DFT results

Calculations on an unsupported 0.71-nm-thick nanosheet with (001) faces, made of orthorhombic titanium disilicide (space group Cmcm) (number of atomic layers N = 4) with RPBE on rescaled r²SCAN geometries yield a density of states at the Fermi level of 0.525 states/(eV atom).
With LDA on PBEsol geometries, we obtain for randomly distributed substitutional Co on Si sites in cubic cobalt disilicide (space group Fm3̄m) (18% Si-site defects, equivalent to 12.1 in every 100 lattice sites, spins initialized ferromagnetically) a density of states at the Fermi level of 0.65 states/(eV atom).
With r²SCAN on PBEsol geometries, we obtain for randomly distributed substitutional Ru on Rh sites in cubic elemental rhodium (space group Fm3̄m) (12.0 defects per 100 lattice sites) a density of states at the Fermi level of 1.1 states/(eV atom).
With DFT-r2SCAN, we obtain for a free-standing 0.37 nm thick (10-10) film of TaSi2 (space group P6222) (5 atomic layers, both faces Si-terminated and cut 0.66 Å above the next Si layer) a density of states at the Fermi level of 0.449 states/(eV atom).
With PBEsol on rescaled r²SCAN geometries, we obtain for an unsupported 0.71-nm-thick nanosheet with (111) faces, made of cubic gold (space group Fm3̄m) (3 layers of atoms, upper face decorated with ordered oxygen adatoms at an areal density of 6.8 nm⁻²) (remark: partly reconstructed from the ideal cut) a density of states at the Fermi level (per atom of the conductor) of 0.340 states/(eV atom).
With DFT-r2SCAN, we obtain for a free-standing 1.58 nm diameter [100] nanowire of Al3Ti (space group I4/mmm) (D022 structure, 48 atoms per repeat, as Al36Ti12) (remark: magnetic here, unlike the bulk, perhaps spuriously; functionals differ widely on its moments) a density of states at the Fermi level of 0.518 states/(eV atom).
Calculations on Ti₃₀Al₄₅N₂₅ in the amorphous state (quenched from the melt) with DFT-PBEsol (remark: its elements have begun to separate, so it may depend on the cell's size; a learned potential made the glass) yield a density of states at the Fermi level of 0.49 states/(eV atom).
Calculations on a free-standing 0.42 nm diameter [110] nanowire of TaC (space group Fm-3m) (4 atoms per repeat, as Ta2C2) with DFT-r2SCAN (remark: magnetic here, unlike the bulk, perhaps spuriously) yield a density of states at the Fermi level (broadened, with the Fermi level inside its gap) of 0.0200 states/(eV atom).
Calculations on randomly placed Cl atoms on Mo sites in Mo (space group Im-3m) (6.0 per 100 lattice sites) with r²SCAN on PBEsol geometries yield a density of states at the Fermi level of 0.58 states/(eV atom).
With LDA on PBEsol geometries, we obtain for randomly distributed substitutional Cl on Si sites in cubic nickel disilicide (space group Fm3̄m) (12.1 defects per 100 lattice sites, i.e. 18% of the Si sublattice) (remark: the lattice partly rebuilt itself on relaxing; a cell changed shape, which a film might not allow) a density of states at the Fermi level of 0.31 states/(eV atom).
With DFT-r2SCAN, we obtain for a freestanding 1.32-nm-diameter nanowire oriented along the [111] direction of cubic cobalt monosilicide (space group P2₁3) (98 atoms/cell, cell formula Co₄₉Si₄₉) (remark: magnetic here, unlike the bulk, perhaps spuriously) a density of states at the Fermi level of 0.193 states/(eV atom).
With DFT-PBEsol, we obtain for F atoms dispersed at random in the lattice interstices of cubic scandium trialuminide (space group Pm3̄m) (5.8 defects per 100 lattice sites) (remark: the interstitials may not be on their most stable site) a density of states at the Fermi level of 0.35 states/(eV atom).
Calculations on amorphous Al3V (melt-quenched, begun with parallel moments) with r²SCAN on PBEsol geometries (remark: this functional tends to overestimate metals' moments; a learned potential made the glass) yield a density of states at the Fermi level of 0.47 states/(eV atom) and an energy above the I4/mmm crystal of 0.273 eV/atom.
Calculations on an unsupported 1.01-nm-thick nanosheet with (110) faces, made of cubic triniobium aluminide (space group Pm3̄n) (11 atomic layers, Nb termination top and bottom, bulk-truncated d_12(Nb–Al) = 0.92 Å) with DFT-r2SCAN (remark: magnetic here, unlike the bulk, perhaps spuriously; functionals differ widely on its moments; another spin state competes) yield a density of states at the Fermi level of 1.13 states/(eV atom).
With PBEsol on rescaled r²SCAN geometries, we obtain for a free-standing 1.6 nm diameter [100] nanowire of TiN (space group Fm-3m) (90 atoms per repeat, as Ti45N45) a density of states at the Fermi level of 0.460 states/(eV atom).
Calculations on randomly distributed substitutional W on Al sites in cubic aluminium (space group Fm3̄m) (5.8 defects per 100 lattice sites) with LDA on PBEsol geometries yield a density of states at the Fermi level of 0.41 states/(eV atom).
With RPBE on rescaled r²SCAN geometries, we obtain for a freestanding 0.43-nm-diameter nanowire oriented along the [110] direction of cubic hafnium(III) nitride (space group Fm3̄m) (4 atoms/cell, cell formula Hf₂N₂) a density of states at the Fermi level (broadened, with the Fermi level inside its gap) of 0.0022 states/(eV atom).
With DFT-r2SCAN, we obtain for an unsupported 0.71-nm-thick nanosheet with (111) faces, made of cubic metallic silver (space group Fm3̄m) (3 layers of atoms, upper face decorated with ordered oxygen adatoms at an areal density of 6.9 nm⁻²) (remark: magnetic here, unlike the bulk, perhaps spuriously) a density of states at the Fermi level (per atom of the conductor) of 0.415 states/(eV atom).
Calculations on an unsupported 1.9-nm-thick nanosheet with (0001) faces, made of hexagonal vanadium disilicide (space group P6₂22) (number of atomic layers N = 9) with DFT-r2SCAN (remark: magnetic here, unlike the bulk, perhaps spuriously) yield a density of states at the Fermi level of 0.423 states/(eV atom).
Calculations on a freestanding 0.45-nm-diameter nanowire oriented along the [100] direction of cubic zirconium(III) nitride (space group Fm3̄m) (6 atoms/cell, cell formula Zr₃N₃) with PBEsol + non-self-consistent spin-orbit coupling on rescaled r²SCAN geometries (remark: run without spin, though it may be magnetic) yield a density of states at the Fermi level of 0.924 states/(eV atom).
With PBEsol + non-self-consistent spin-orbit coupling on rescaled r²SCAN geometries, we obtain for an unsupported 1.76-nm-thick nanosheet with (100) faces, made of cubic tantalum(III) nitride (space group Fm3̄m) (number of atomic layers N = 8) a density of states at the Fermi level of 0.369 states/(eV atom).
With DFT-PBEsol, we obtain for random vacancies on the La sublattice of cubic Al₂La (space group Fd3̄m) (5.9 defects per 100 lattice sites, i.e. 18% of the La sublattice) a density of states at the Fermi level of 0.53 states/(eV atom).
Calculations on randomly distributed substitutional I on Ru sites in hexagonal elemental ruthenium (space group P6₃/mmc) (3.1 defects per 100 lattice sites) with DFT-PBEsol yield a density of states at the Fermi level of 0.82 states/(eV atom).
Calculations on randomly distributed substitutional Br on W sites in cubic wolfram (space group Im3̄m) (3.0 defects per 100 lattice sites) with r²SCAN on PBEsol geometries yield a density of states at the Fermi level of 0.39 states/(eV atom).